Computed values

Fr4AuCl3 [Cmmm], neutral Au interstitial, 32-atom cell by AM05 -> net spin magnetic moment per cell 1 μ_B, largest local magnetic moment (spin contribution) 0.149 μ_B